Calculated properties

[optB88-vdW//r²SCAN+rVV10] dried amorphous SiO2, with strained, exposed Si and 1.4 free OH per nm², HfCl4 adsorbed, 1.45 nm² cell (remark: not checked against measurements; one patch of a glass that a learned potential made; the slab has a lower form): ΔE_ads for the molecularly adsorbed state (negative = stable) = -1.25 eV